DFT results

DD-PBE0 on HSE06 geometries gives a molybdenum-for-hafnium substitution (MoHf) in baddeleyite-type HfO$_2$ (charge -1, spin 3/2, about C1 symmetry, nucleus: Hf with 7 O at 2.03 to 2.24 Å, 3.35 Å from the atom with the most spin) (remark: hardly checked against measurements for such a metal; the isotropic part lacks core polarization) a ¹⁷⁷Hf Fermi contact hyperfine interaction of 4.89 MHz and an axial part (A∥ − A$_{iso}$)/2 of the ¹⁷⁷Hf hyperfine tensor of -0.20 MHz.